We ran r2SCAN+rVV10 on the band of the O-H stretch of weakly hydrogen-bonded OH bonded to Hf and Si (one mode per cell) at the reacting site after the step O-H* + O-Hf(OMe)3* → (O)2Hf(OMe)2* + MeOH (earlier: Hf(OMe)4 monomer binds at O-H and loses OMe as MeOH) on amorphous SiO2 surface model (OH coverage = 4.1 nm⁻²) (supercell cross-section 1.5 nm²) (remark: one small patch, and a learned potential made the glass; the product may have lower forms) and found that its mean internuclear distance r of the bonds taking part in the stretch is 0.967 angstrom, its Cartesian force constant of the bonded pair projected onto the bond axis is 46.8 eV/Å² and its H···C hydrogen-bond length is 2.24 angstrom.
When the band of the Hf-N stretch of N bonded to two C and Hf (mixed with the rock of CH3 bonded to N; one mode per cell) at the reacting site after the step Hf(NMe2)4 → Hf(NMe2)3* + NMe2* on GaN(10-10) (bare) (supercell cross-section 1.0 nm²) is calculated with rev-vdW-DF2 (remark: the product may have lower forms), the mean internuclear distance r of the bonds taking part in the stretch is 2.080 angstrom.
We ran r2SCAN+rVV10 on the band of the symmetric N-H stretch of weakly hydrogen-bonded NH2 bonded to Al (2 modes per cell) at the reacting site before the step N-H* + N-Hf(NH2)3* → (N)2Hf(NH2)2* + NH3 (earlier: HfCl4 binds at N-H and loses Cl as HCl, then NH3 replaces the grafted group's Cl with NH2, releasing HCl (three times)) on saturated AlN(10-10) with one Al–NH2 bond per topmost Al and one N–H bond per topmost N (supercell cross-section 0.9 nm²) and found that its mean internuclear distance r of the bonds taking part in the stretch is 1.013 angstrom, its Cartesian force constant of the bonded pair projected onto the bond axis is 41.2 eV/Å² and its H···N hydrogen-bond length is 2.43 angstrom.
We ran rev-vdW-DF2 on the band of the C-C stretch of CH bonded to two C and Ru (the lower in wavenumber of 2 such; one mode per cell) at the reacting site after the step RuCp2 → Ru(C5H5)* + C5H5* on Rh(111) (clean) (supercell cross-section 1.0 nm²) (remark: the product may have lower forms) and found that its mean internuclear distance r of the bonds taking part in the stretch is 1.432 angstrom.
We ran r2SCAN+rVV10 on the band of the antisymmetric N-H stretch of NH2 bonded to Si (the lower in wavenumber of 2 such; one mode per cell) at the reacting site before the step N-H* + Hf(NMe2)4 → N-Hf(NMe2)3* + HNMe2 on amorphous Si3N4 with surface NH2 (4.3 nm⁻²) and NH (4.3 nm⁻²) (supercell cross-section 1.2 nm²) (remark: one small patch, and a learned potential made the glass) and found that its mean internuclear distance r of the bonds taking part in the stretch is 1.014 angstrom and its Cartesian force constant of the bonded pair projected onto the bond axis is 41.2 eV/Å².
We ran rev-vdW-DF2 on the band of the C-C stretch of CH bonded to two C (mixed with the Si-C stretch of C bonded to two C and Si; bend of CH bonded to two C; the 4th highest in wavenumber of 4 such; one mode per cell) at the reacting site after the step Si-H* + SiPh(OMe)3 → Si-SiPh(OMe)2* + MeOH on (2×1)-reconstructed Si(100) surface with each dimer atom capped by a single H (supercell cross-section 1.2 nm²) (remark: the product may have lower forms) and found that its mean internuclear distance r of the bonds taking part in the stretch is 1.404 angstrom.
When the band of the antisymmetric C-H stretch of CH3 bonded to O (2 modes per cell) at the reacting site before the step OMe* + H* → MeOH (earlier: MeOH dissociates at a bond to H) on bare Mo(110) (1.1 nm² cell) is calculated with r2SCAN+rVV10, the mean internuclear distance r of the bonds taking part in the stretch is 1.093 angstrom and the Cartesian force constant of the bonded pair projected onto the bond axis is 30.0 eV/Å².
We ran PBEsol on the band of the Mo-C stretch of C bonded to Mo and O (mixed with the skeletal bend at C bonded to Mo and O; the lower in wavenumber of 2 such; one mode per cell) at the reacting site after the step Mo(CO)6 → Mo(CO)5* + CO on hydroxylated monoclinic HfO2(-111), with 2.3 terminal OH and 2.3 bridging OH per nm² (1.3 nm² cell) (remark: the product may have lower forms) and found that its mean internuclear distance r of the bonds taking part in the stretch is 2.051 angstrom.
We ran rev-vdW-DF2 on the band of the O-H stretch of weakly hydrogen-bonded OH bonded to two Al (the lower in wavenumber of 2 such; one mode per cell) at the reacting site before the step O-SiMe3* + Al2Me6 → O-Al2Me5* + SiMe4 (earlier: SiMe3(NMe2) binds at O-H and loses NMe2 as HNMe2) on hydroxylated α-Al2O3(0001) surface with 15.3 bridging OH groups per nm² (supercell cross-section 1.4 nm²) and found that its mean internuclear distance r of the bonds taking part in the stretch is 0.968 angstrom.
When the band of the symmetric C-H stretch of CH3 bonded to Pt (3 modes per cell) at the reacting site after the step Pt(MeCp)Me3 → C9H15Pt* + H* (Pt(MeCp)Me3 dissociates at a C-H bond of the ring's methyl) on bare Ir(111) (1.0 nm² cell) is calculated with rev-vdW-DF2 (remark: the product may have lower forms), the mean internuclear distance r of the bonds taking part in the stretch is 1.100 angstrom.
When the band of the antisymmetric Hf-N stretch of N bonded to two C and Hf (mixed with the skeletal bend at N bonded to two C and Hf; rock of CH3 bonded to N; one mode per cell) at the reacting site after the step Hf(NMe2)4 → Hf(NMe2)3* + NMe2* on (2×2)-O/Ru(0001), 0.25 ML in hcp hollow sites (supercell cross-section 1.0 nm²) is calculated with PBEsol (remark: the product may have lower forms), the mean internuclear distance r of the bonds taking part in the stretch is 2.069 angstrom.
We ran rev-vdW-DF2 on the band of the La-F stretch of F bonded to three La (mixed with the symmetric La-F stretch of F bonded to two La; antisymmetric La-F stretch of F bonded to three La; one mode per cell) on fluorinated hexagonal La2O3(0001), with 15.0 F per nm² (supercell cross-section 1.2 nm²) (remark: one of several forms of this termination) and found that its mean internuclear distance r of the bonds taking part in the stretch is 2.418 angstrom.